Simulation summary

Within DFT (PBE), a Ta<sub>2</sub>NbC<sub>3</sub>(10-10) slab (P-3m1, trigonal) (film thickness 5.4 Å) (remark: doubtful: it includes the strain energy of another functional's geometry) is found to have a surface formation energy of 3.43 J m-2.
A neutral hafnium vacancy in face-centered cubic hafnium (27-atom cell, μ<sub>i</sub> = μ<sub>i</sub>(pure element)) was studied in MACE-MPA-0 (machine-learned potential), where its ΔE<sub>f</sub> equals 2.17 eV. Experimentally, Hf (α (hcp), P63/mmc) has a vacancy formation energy of 2.45 eV.
a TiPdSi<sub>2</sub>(100) slab (Pmn2<sub>1</sub>, orthorhombic) (film thickness 3.9 Å) was studied in r2SCAN+rVV10, where its work function equals 4.65 eV.
Within DFT (r2SCAN), the (010) surface of Li2CrO3 (Cc) (12.7 Å film) (remark: doubtful: it includes the strain energy of another functional's geometry) is found to have a surface formation energy of 0.92 J m-2.
Within WC, a zirconium titanate(010) slab (Pc, monoclinic) (film thickness 9.9 Å) is found to have an IP of 7.47 eV.
Within DFT (PBE), a neutral chlorine vacancy (next to 3 K and 3 Na) in K<sub>2</sub>NaCl<sub>3</sub> (P-3m1, trigonal) (biaxial ε<sub>∥</sub> = -1.2% in (0001) ({111} in cubic indices), 24 atoms/cell) is found to have a mean radial shift ⟨Δr⟩ of the defect's first neighbours (negative if inward) of 0.026 Å and a maximum change in position of a host atom of 0.055 Å.
A tantalum atom occupying a scandium lattice site in ScCd<sub>3</sub> (P6<sub>3</sub>/mmc, hexagonal) (1 out of 6) was studied in optB88-vdW, where its D(E) averaged from about 0.4 eV below to about 0.4 eV above E<sub>F</sub> equals 0.590 states/eV per atom.
A sheet of In3GaSe4 (Cm) (1 layer) was studied in SevenNet-0+D3(BJ) (machine-learned potential), where its cleavage energy equals 0.29 J m-2.
Within DFT (r2SCAN), the (11-20) surface of beta-NaS (P63/mmc) (8.9 Å film) is found to have an IP of 4.19 eV.
Within rev-vdW-DF2, the (010) surface of TiMoAl6 (C2/m) (5.7 Å film) is found to have a D(E) averaged from about 0.2 eV below to about 0.2 eV above E<sub>F</sub> of 0.639 states/eV per atom.
A neutral zinc vacancy (site 1 of 2) in MgZn<sub>3</sub>O<sub>4</sub> (Amm2, orthorhombic) (32-atom cell, μ<sub>i</sub> = μ<sub>i</sub>(pure element)) was studied in DFT (PBE) (remark: doubtful: it includes the strain energy of another functional's geometry), where its ΔE<sub>f</sub> equals 5.50 eV.
a germanium triphosphide(10-11) slab (R-3m, rhombohedral) (film thickness 10.3 Å) was studied in PET-MAD-S 1.6 (machine-learned potential), where its surface formation energy equals 0.47 J m-2.